Relaxed structures from a DFT study of one impact of a neutral 25 eV Ar atom on initially bare TiN(100), after 2.8 exchanges per nm² of N for 3 Cl; incident along the normal, aimed at a point 0.1 Å from the highest Ti atom, on a line that passes 0.10 Å from Ti at the top and 0.09 Å from N 1.9 Å below the top

They can include metastable forms, forms that only their symmetry keeps from distorting, and reference structures, such as a clean host or a free molecule. Many lattices were held, and may come from another functional. Learned potentials proposed many of the starting structures, and made any amorphous part.

A slab after an impact (12 Cl, 76 N and 80 Ti atoms), relaxed in r2SCAN with the first 32 atoms held:
168
Lattice="8.4487 8.4487 0 -8.4487 8.4487 0 0 0 25" pbc="T T F"
N 0 0 2
N -2.112 2.112 2
Ti 0 2.112 2
N 2.112 2.112 2
N -4.224 4.224 2
Ti -2.112 4.224 2
N 0 4.224 2
Ti 2.112 4.224 2
N 4.224 4.224 2
N -6.336 6.336 2
Ti -4.224 6.336 2
N -2.112 6.336 2
Ti 0 6.336 2
N 2.112 6.336 2
Ti 4.224 6.336 2
N 6.336 6.336 2
Ti -6.336 8.449 2
N -4.224 8.449 2
Ti -2.112 8.449 2
N 0 8.449 2
Ti 2.112 8.449 2
N 4.224 8.449 2
Ti 6.336 8.449 2
Ti -4.224 10.561 2
N -2.112 10.561 2
Ti 0 10.561 2
N 2.112 10.561 2
Ti 4.224 10.561 2
Ti -2.112 12.673 2
N 0 12.673 2
Ti 2.112 12.673 2
Ti 0 14.785 2
N 0 2.111 4.037
N -2.11 4.227 3.998
N 2.112 4.225 4.037
N -4.227 6.336 4.043
N 0.002 6.336 4.038
N 4.222 6.336 4.043
N -6.337 8.447 4.041
N -2.111 8.449 4.03
N 2.111 8.447 4.041
N 6.337 8.449 4.03
N -4.224 10.562 4.045
N 0 10.56 4.037
N 4.225 10.562 4.045
N -2.11 12.676 3.998
N 2.112 12.674 4.037
N 0.001 14.785 4.038
Ti 0.009 4.226 4.089
Ti 4.215 4.223 4.105
Ti -6.332 6.341 4.065
Ti -2.117 6.346 4.073
Ti 2.117 6.341 4.066
Ti 6.332 6.346 4.073
Ti -8.442 8.446 4.089
Ti -4.231 8.449 4.071
Ti 0.007 8.445 4.089
Ti 4.218 8.449 4.071
Ti -6.333 10.556 4.064
Ti -2.115 10.552 4.071
Ti 2.116 10.556 4.063
Ti 6.334 10.552 4.072
Ti 0.008 12.675 4.09
Ti 4.215 12.672 4.105
Ti -2.096 4.239 6.108
Ti -2.096 12.688 6.108
N 0.001 0 6.18
Ti 0.018 2.118 6.214
N 2.11 2.114 6.185
N -4.223 4.229 6.198
N 0.005 4.227 6.196
Ti 2.1 4.242 6.187
N 4.226 4.229 6.198
N -6.337 6.336 6.242
N -2.115 6.338 6.202
Ti 0.02 6.331 6.19
N 2.112 6.336 6.242
N 6.334 6.338 6.203
Ti -4.245 6.352 6.206
Ti 4.205 6.352 6.206
Ti -6.353 8.433 6.205
Ti -2.097 8.44 6.205
N 0.001 8.449 6.18
Ti 2.096 8.433 6.203
Ti 6.352 8.44 6.205
N -4.226 8.45 6.179
N 4.223 8.451 6.179
Ti -4.243 10.548 6.228
Ti 4.205 10.549 6.228
N -2.113 10.558 6.187
Ti 0.018 10.567 6.215
N 2.11 10.563 6.185
N 6.336 10.558 6.188
N 0.004 12.676 6.196
Ti 2.1 12.691 6.186
Ti 0.02 14.78 6.191
Ti -2.12 2.172 8.2
Ti -4.147 4.227 8.224
N -2.116 4.219 8.225
Ti -2.12 10.621 8.199
Ti -4.148 12.677 8.224
N -2.116 12.668 8.225
N -0.005 2.12 8.32
Ti 2.117 2.159 8.307
Ti -0.078 4.227 8.344
Ti -2.12 6.278 8.346
N -0.004 6.333 8.333
N -6.342 8.442 8.317
Ti -0.004 8.446 8.28
N 2.106 8.442 8.317
Ti 8.444 8.447 8.28
Ti -4.218 8.461 8.297
N -2.107 8.458 8.279
Ti 4.229 8.46 8.297
N 6.342 8.458 8.28
N -4.223 10.575 8.327
N -0.006 10.568 8.319
Ti 2.117 10.607 8.306
N 4.225 10.575 8.327
Ti -0.079 12.675 8.344
Ti -2.121 14.728 8.347
N -0.004 14.782 8.333
N 2.126 4.231 8.355
N -4.221 6.338 8.359
N 4.228 6.339 8.359
N 2.126 12.68 8.354
Ti 2.12 6.3 8.503
Ti 2.119 14.747 8.503
Ti 0.07 2.122 10.344
Ti -2.03 8.492 10.305
Ti 6.42 8.493 10.307
Ti -4.354 10.392 10.337
Ti 4.091 10.392 10.335
Ti 0.07 10.571 10.342
N 2.091 2.103 10.386
N 0.076 4.188 10.381
Ti -0.109 6.321 10.436
N -2.119 6.546 10.352
N 6.329 6.546 10.352
Ti -6.421 8.462 10.422
N -4.215 8.49 10.442
N -0.028 8.453 10.384
Ti 2.028 8.46 10.423
N 4.234 8.491 10.443
N 8.422 8.453 10.382
N 2.09 10.552 10.386
N 0.076 12.637 10.38
Ti -0.11 14.768 10.435
Ti 1.966 4.203 10.477
Ti -4.128 6.575 10.453
Ti 4.32 6.575 10.454
Ti 1.967 12.652 10.474
N 2.117 6.318 10.588
N 2.117 14.767 10.587
Cl -3.805 4.162 10.914
Cl -3.808 12.612 10.914
Cl -1.962 10.257 11.985
Cl 6.497 10.255 11.99
Ti 2.052 6.372 12.539
Ti 2.053 14.819 12.538
Cl -0.283 6.324 12.92
Cl -6.479 8.712 12.922
Cl 1.972 8.714 12.923
Cl -0.28 14.768 12.921
Cl 2.06 4.041 12.983
Cl -4.085 6.519 13.013
Cl 4.363 6.519 13.016
Cl 2.064 12.486 12.98
